First-principles data

HfSnO4 (Cmmm)
functional: DFT-PBEsol
ΔH_f: -2.70 eV/atom

Sn2CGe (R3m)
functional: PET-OMat-S (machine-learned potential)
ΔH_f: 0.63 eV/atom

Pb3HfZrTiO9 (P3m1)
functional: MACE-MPA-0 (machine-learned potential)
ΔH_f: -2.59 eV/atom

fluorite TiO2
functional: DFT (LDA)
remark: doubtful: it includes the strain energy of another functional's geometry
ΔH_f: -3.21 eV/atom
experimental value: TiO2 (rutile, P42/mnm): formation enthalpy = -226 kcal/mol (298 K)

orthorhombic Nb2Ru2ZrN5 (Imm2, orthorhombic)
functional: DFT (LDA)
remark: doubtful: it includes the strain energy of another functional's geometry
ΔH_f: -1.11 eV/atom

cubic Ba2PSbSe6 (Fm-3m, cubic)
functional: MACE-MPA-0 (machine-learned potential)
ΔH_f: -0.78 eV/atom

tetragonal ordered LaGa0.5Al0.5O3 (P4/mbm, tetragonal)
functional: MACE-MPA-0 (machine-learned potential)
ΔH_f: -3.14 eV/atom

NbMoS2Se2 (P3m1)
functional: rev-vdW-DF2
ΔH_f: -0.94 eV/atom

tetragonal ordered Ca0.5Sr0.5SnO3 (P4/mmm, tetragonal)
functional: DFT-PBEsol
ΔH_f: -2.25 eV/atom

ε-V2LiO5
functional: PBE+D3(BJ)
ΔH_f: -2.32 eV/atom

VGa3 (Pm-3n)
functional: SevenNet-l3i5 (machine-learned potential)
remark: not the ground state
ΔH_f: 0.02 eV/atom

rhombohedral Ni2CoRuSi8 (R-3m, rhombohedral)
functional: MACE-MPA-0 (machine-learned potential)
ΔH_f: -0.39 eV/atom

orthorhombic AlGa2P3 (C222, orthorhombic)
functional: MACE-MPA-0 (machine-learned potential)
ΔH_f: -0.50 eV/atom

hexagonal Al2GaN3 (P63mc, hexagonal)
functional: PBE+D3(BJ)
remark: doubtful: it includes the strain energy of another functional's geometry
ΔH_f: -1.18 eV/atom

orthorhombic GaCuSTe (I212121, orthorhombic)
functional: DFT-PBEsol
remark: doubtful: it includes the strain energy of another functional's geometry
ΔH_f: -0.37 eV/atom

trigonal GeReS2Se2 (P3m1, trigonal)
functional: PET-OMat-S (machine-learned potential)
remark: doubtful: it includes the strain energy of another functional's geometry
ΔH_f: -0.08 eV/atom

trigonal ordered CdBeS1.5Te0.5 (P3m1, trigonal)
functional: DFT (LDA)
ΔH_f: -0.61 eV/atom

monoclinic NbGaS2Se2 (Pm, monoclinic)
functional: PET-OMat-S (machine-learned potential)
remark: doubtful: it includes the strain energy of another functional's geometry
ΔH_f: -0.58 eV/atom

tetragonal CoWSi2 (P4/mmm, tetragonal)
functional: MACE-MPA-0 (machine-learned potential)
ΔH_f: -0.15 eV/atom

In2TeSe (R3m)
functional: DFT (LDA)
ΔH_f: -0.36 eV/atom

hexagonal Al3Zr3C5 (P63/mmc, hexagonal)
functional: DFT-PBE
ΔH_f: -0.62 eV/atom

monoclinic Al5GaV6 (C2/m, monoclinic)
functional: DFT-PBEsol
ΔH_f: -0.22 eV/atom

tetragonal Sn2Cu2Gd (P4/nmm, tetragonal)
functional: PBE+U
ΔH_f: -0.35 eV/atom

Ni6BSn2 (P-62m)
functional: DFT (LDA)
ΔH_f: -0.15 eV/atom